compound & system & theory & remark & Al-O distance at the transition state (a bond that the reaction breaks) [Å] & lower bound on the transition state's imaginary frequency [cm-1] \\
\hline
bare Co(0001) & reaction AlMe2(OiPr) → AlCH3* + CH3* + C3H7O* (in which further bonds part too; AlMe2(OiPr) = isopropoxodimethylaluminium), 0.84 nm² cell & r2SCAN+rVV10 & other bonds change too & 2.69 & 117 \\